{"formula": "tetragonal CeNi₂Si₂", "sg": "I4/mmm", "case": "neutral Ce on the Ni site (CeNi), 25-atom cell", "xc": "r²SCAN", "mean outward shift of the defect site's first shell of neighbours [Å]": 0.349, "largest shift of a host atom [Å]": 0.350}
{"formula": "rhombohedral ordered Sn₁.₅Ge₀.₅SiN₄", "sg": "R3m", "case": "neutral Si on the N site (SiN) (next to 1 Ge), 28-atom cell", "xc": "r²SCAN", "remark": "doubtful: the result may have an error that comes from the set-up or the analysis", "mean outward shift of the defect site's first shell of neighbours [Å]": 0.574}
{"formula": "tetragonal ZrPt₅As", "sg": "P4/mmm", "case": "neutral Pt on the Zr site (PtZr), 28-atom cell", "xc": "r²SCAN", "mean outward shift of the defect site's first shell of neighbours [Å]": 0.001, "largest shift of a host atom [Å]": 0.015}
{"formula": "trigonal TiMo₂Se₆", "sg": "P3m1", "case": "neutral vacancy on the Se sublattice (VSe) (site 3 of 6), 36-atom cell", "xc": "r2SCAN+rVV10", "mean outward shift of the defect site's first shell of neighbours [Å]": -0.033, "largest shift of a host atom [Å]": 0.042}
{"formula": "trigonal GaGeSb", "sg": "P-3m1", "case": "neutral Sb on the Ge site (SbGe), 24-atom cell", "xc": "GGA-PBEsol", "mean outward shift of the defect site's first shell of neighbours [Å]": 0.155, "largest shift of a host atom [Å]": 0.163}
{"formula": "monoclinic ordered In₀.₄Ga₀.₆P₀.₂As₀.₈", "sg": "Cm", "case": "neutral vacancy on the As sublattice (VAs) (site 1 of 4), 30-atom cell", "xc": "r²SCAN", "mean outward shift of the defect site's first shell of neighbours [Å]": -0.200, "largest shift of a host atom [Å]": 0.957}
{"formula": "trigonal Y₃PdZn₃Ge₂", "sg": "P31m", "case": "neutral vacancy on the Y sublattice (VY), 54-atom cell", "xc": "r²SCAN", "mean outward shift of the defect site's first shell of neighbours [Å]": -0.045, "largest shift of a host atom [Å]": 0.094}
{"formula": "tetragonal Pt₂Ni₃Al₅", "sg": "P4/mmm", "case": "neutral vacancy on the Ni sublattice (VNi) (14-fold site), 40-atom cell", "xc": "r²SCAN", "mean outward shift of the defect site's first shell of neighbours [Å]": -0.025, "largest shift of a host atom [Å]": 0.084}
{"formula": "tetragonal CrRh₂Sn", "sg": "I4/mmm", "case": "neutral vacancy on the Cr sublattice (VCr), 32-atom cell", "xc": "r²SCAN", "mean outward shift of the defect site's first shell of neighbours [Å]": 0.006, "largest shift of a host atom [Å]": 0.101}
{"formula": "trigonal ordered InP₀.₅Sb₀.₅", "sg": "P3m1", "case": "neutral vacancy on the Sb sublattice (VSb) (site 1 of 3), 36-atom cell", "xc": "GGA-PBEsol", "mean outward shift of the defect site's first shell of neighbours [Å]": -0.558, "largest shift of a host atom [Å]": 1.067}
{"formula": "orthorhombic sodium aurate", "sg": "Cmcm", "case": "neutral vacancy on the Au sublattice (VAu), 48-atom cell", "xc": "r²SCAN", "mean outward shift of the defect site's first shell of neighbours [Å]": 0.181, "largest shift of a host atom [Å]": 0.250}
{"formula": "monoclinic Nb₁₀Mo", "sg": "C2/m", "case": "neutral vacancy on the Nb sublattice (VNb) (site 2 of 5), 33-atom cell", "xc": "r²SCAN", "mean outward shift of the defect site's first shell of neighbours [Å]": -0.041, "largest shift of a host atom [Å]": 0.189}
{"formula": "Ti2PdN", "sg": "P63/mmc", "case": "neutral Ti vacancy, 32-atom cell", "xc": "r²SCAN", "mean outward shift of the defect site's first shell of neighbours [Å]": 0.065, "largest shift of a host atom [Å]": 0.123}
{"formula": "tetragonal Mg₁₂InSn₃", "sg": "P4/mmm", "case": "neutral vacancy on the Mg sublattice (VMg) (site 5 of 5), 32-atom cell", "xc": "r²SCAN", "mean outward shift of the defect site's first shell of neighbours [Å]": -0.042, "largest shift of a host atom [Å]": 0.144}
{"formula": "tetragonal BaPtSnGe₂", "sg": "I4mm", "case": "neutral Ge on the Pt site (GePt), 25-atom cell", "xc": "r²SCAN", "mean outward shift of the defect site's first shell of neighbours [Å]": 0.132, "largest shift of a host atom [Å]": 0.142}
{"formula": "Sc4FeRh3", "sg": "I4/mmm", "case": "neutral Fe vacancy, 32-atom cell", "xc": "r²SCAN", "mean outward shift of the defect site's first shell of neighbours [Å]": 0.035, "largest shift of a host atom [Å]": 0.037}
{"formula": "hexagonal HfNb₆AlC₄", "sg": "P-6m2", "case": "neutral Hf on the Nb site (HfNb) (site 2 of 3), 48-atom cell", "xc": "r²SCAN", "mean outward shift of the defect site's first shell of neighbours [Å]": 0.019, "largest shift of a host atom [Å]": 0.046}
{"formula": "tetragonal CaIr₄Zn₈", "sg": "I4/mmm", "case": "neutral Ca on the Ir site (CaIr), 26-atom cell", "xc": "r²SCAN", "mean outward shift of the defect site's first shell of neighbours [Å]": 0.129, "largest shift of a host atom [Å]": 0.697}
{"formula": "tetragonal Ag₄SnSe₅", "sg": "I4/m", "case": "neutral vacancy on the Ag sublattice (VAg), 40-atom cell", "xc": "r²SCAN", "mean outward shift of the defect site's first shell of neighbours [Å]": 0.110, "largest shift of a host atom [Å]": 0.192}
{"formula": "NbMoN2", "sg": "P-6m2", "case": "neutral N vacancy, 36-atom cell", "xc": "r²SCAN", "mean outward shift of the defect site's first shell of neighbours [Å]": 0.000, "largest shift of a host atom [Å]": 0.074}
{"formula": "monoclinic Cd₃SSeTe", "sg": "Pm", "case": "neutral vacancy on the Se sublattice (VSe) (site 2 of 2), 24-atom cell", "xc": "HSE06", "mean outward shift of the defect site's first shell of neighbours [Å]": -0.205, "largest shift of a host atom [Å]": 0.837}
{"formula": "Mn2AuC", "sg": "P63/mmc", "case": "neutral Au vacancy, 32-atom cell", "xc": "r²SCAN", "mean outward shift of the defect site's first shell of neighbours [Å]": -0.013, "largest shift of a host atom [Å]": 0.044}
{"formula": "BaPd2SnSb", "sg": "P4/nmm", "case": "neutral Sb vacancy, 30-atom cell", "xc": "r²SCAN", "mean outward shift of the defect site's first shell of neighbours [Å]": 0.413, "largest shift of a host atom [Å]": 0.472}
{"formula": "monoclinic ordered MgGa₁.₅Al₀.₅O₄", "sg": "C2/m", "case": "neutral vacancy on the O sublattice (VO) (next to 1 Al, 1 Ga and 2 Mg), 28-atom cell", "xc": "r²SCAN", "mean outward shift of the defect site's first shell of neighbours [Å]": -0.013, "largest shift of a host atom [Å]": 0.264}